When an UPS(1 0 0) slab (P4/nmm, No. 129) (film thickness 9.3 Å) is calculated with DFT-r2SCAN (remark: doubtful: it includes the strain energy of another functional's geometry), the surface energy γ is 1.15 J/m^2.
When a Cs<sub>2</sub>TlCl<sub>5</sub>(1 0 0) slab (I4mm, No. 107) (film thickness 11.6 Å) is calculated with HISS+SOC, the calculated bandgap is 4.10 eV.
When the (110) surface of Ga3As2Sb (Cmc21) (4.0 Å film) is calculated with DFT-HSE06, the calculated smallest valence-to-conduction band gap at the same k-point is 2.473 eV.
We ran DFT-r2SCAN on the point defect C<sub>O</sub> in MgY<sub>3</sub>O (C2/m, No. 12) (1 in every 7 substituted) and found that its substitution energy E<sub>sub</sub> is 4.52 eV.
When a MoCoGe(0 0 1) slab (Pnma, No. 62) (film thickness 3.5 Å) is calculated with DFT-HSE06 (remark: doubtful: it includes the strain energy of another functional's geometry), the surface energy γ is 2.03 J/m^2.
We ran DFT-HSE06 on a Sn<sub>3</sub>Ge<sub>4</sub>(1 0 0) slab (C2/m, No. 12) (14.1 Å thick hydrogen-passivated film) and found that its ionization potential (IP) is 4.56 eV.
When a neutral F vacancy (next to 2 Ag) in AgBi2F8 (C2/m) (33-atom cell) is calculated with DFT-r2SCAN, the average outward movement of the atoms coordinating the defect site is 0.016 Å and the largest displacement magnitude among host-lattice atoms is 0.390 Å.
We ran vdW-DF-C09 on the neutral point defect Ga<sub>In</sub> in InGa<sub>3</sub>P<sub>2</sub>As<sub>2</sub> (P3m1, No. 156) (32-atom simulation cell, with respect to the elemental phases) (remark: doubtful: it includes the strain energy of another functional's geometry) and found that its E<sub>f</sub> is -0.53 eV.
We ran DFT-r2SCAN on the point defect Au<sub>Ni</sub> in Rh<sub>2</sub>NiAl (Fm-3m, No. 225) (1 in every 8 substituted) and found that its substitution energy E<sub>sub</sub> is 0.91 eV.
We ran r2SCAN+SOC on Sc4CS3 (I4/mmm) and found that its average DOS within approximately ±0.4 eV of the Fermi level is 0.347 states/eV per atom.
We ran HSE12s on the point defect As<sub>P</sub> (site 4 of 5) in Ga<sub>4</sub>Al<sub>6</sub>P<sub>5</sub>Sb<sub>5</sub> (Cm, No. 8) (dopant: As, 20%) and found that its calculated widest gap in the density of states around E<sub>F</sub> is 0.688 eV and its calculated HOMO-LUMO gap is 0.688 eV.
We ran MS-B86bl on Ca2CdAg (P4/mmm) (remark: doubtful: it includes the strain energy of another functional's geometry) and found that its mixing enthalpy with respect to Pm-3m CaAg and Pm-3m CaCd is 15.67 meV per atom.